DFT results

silicon on gallium's site with extra hydrogen near the interface of amorphous SiO$_2$ on amorphous InGaZnO$_4$, model 2, 4.2 Å into the amorphous InGaZnO4 from interface 1 by HISS (remark: one site in one model; not checked against measurements) => dissociation energy for release of a free H atom, E$_F$ = E$_{VBM}$ of a-InGaZnO$_4$ 5.64 eV, energy gain on capture of a free H atom (positive if bound), Fermi level at the centre of the a-InGaZnO$_4$ gap 3.86 eV, binding energy E$_b$ referenced to an isolated H atom, positive for a bound state, for the Fermi level at the conduction band minimum of amorphous InGaZnO$_4$ 2.08 eV
V_O with added H near the a-HfO$_2$/a-In$_3$GaZn$_2$O$_8$ interface, 2.0 Å into the amorphous HfO2 from interface 1 by HISS (remark: one site in one model; a lower structure may be missing; the passivant doesn't stay bonded at the defect; its depth differs with its charge; not checked against measurements) => dissociation energy for release of a free H atom, E$_F$ = E$_{VBM}$ of a-In$_3$GaZn$_2$O$_8$ 5.39 eV, energy gain on capture of a free H atom (positive if bound), Fermi level at the centre of the a-In$_3$GaZn$_2$O$_8$ gap 3.79 eV, binding energy E$_b$ referenced to an isolated H atom, positive for a bound state, for the Fermi level at the conduction band minimum of amorphous In$_3$GaZn$_2$O$_8$ 2.20 eV
V_O with added H near the a-Al$_2$O$_3$/a-InGaZnO$_4$ interface, 0.7 Å into the amorphous InGaZnO4 from interface 2 by HSE06 (remark: one site in one model; not checked against measurements) => binding energy of H relative to a free H atom (positive if bound), charge state +1 before and after binding 4.18 eV
an O vacancy with added H near the interface of amorphous Al2O3 on amorphous InGaZn4O7, 1.0 Å into the amorphous InGaZn4O7 from interface 1 by HSE06 (remark: one site in one model; a lower structure may be missing; the passivant doesn't stay bonded at the defect; includes a wider rearrangement of the stack; its depth differs with its charge; not checked against measurements) => dissociation energy for release of a free H atom, E$_F$ = E$_{VBM}$ of a-InGaZn$_4$O$_7$ 4.70 eV, energy gain on capture of a free H atom (positive if bound), Fermi level at the centre of the a-InGaZn$_4$O$_7$ gap 3.46 eV
regular C-C bond with added H near the interface of SiO2 on the polar faces of 4H-SiC (model 4), 1.1 Å into the 4H-SiC from interface 1, the Si face, (0001), of 4H-SiC against SiO2 by r²SCAN (remark: one site in one model; the passivant doesn't stay bonded at the defect; the defect moves or rebonds away from this site; not checked against measurements) => binding energy of H relative to a free H atom (positive if bound), charge state 0 before and after binding 1.61 eV, hydrogen binding energy referenced to the isolated atom (Fermi energy at the center of the 4H-SiC bandgap, positive if favorable) 1.61 eV
nitrogen substituting for oxygen together with added hydrogen near the amorphous HfO$_2$/amorphous InGaZn$_4$O$_7$ interface, 0.5 Å into the amorphous InGaZn4O7 from interface 1 by HISS (remark: one site in one model; the passivant doesn't stay bonded at the defect; its depth differs with its charge; not checked against measurements) => binding energy of H relative to a free H atom (positive if bound), charge state +1 before and after binding 4.02 eV